Calculations on Mo(110) on Sr-ended SrHfO3(010) (orthorhombic perovskite structure) with r2SCAN+rVV10 (remark: this method failed a lab check: a work of adhesion's change between two substrates) yield a work of separation of 1.12 J m-2, a work of adhesion (capped at twice the metal surface energy) of 1.12 J m-2 and a contact angle of 132 degrees.